DFT results

Within GGA-PBEsol, beta-quartz silicon(IV) oxide is found to have a ΔH_f of -2.84 eV atom⁻¹. Measurements on SiO2 (α-tridymite) find a formation enthalpy of -909.06 kJ/mol (298 K). MgCuO2 (space group P4/mmm) was studied in GGA-PBEsol (remark: doubtful: it includes the strain energy of another functional's geometry), where its ΔH_f equals -1.74 eV atom⁻¹. GaAlAs2 (space group Cm) was studied in PET-MAD-S 1.6 (machine-learned potential), where its ΔH_f equals -0.52 eV atom⁻¹. Within PET-OMat-S (machine-learned potential), SnSi5 (space group P31m) is found to have a ΔH_f of 0.09 eV atom⁻¹.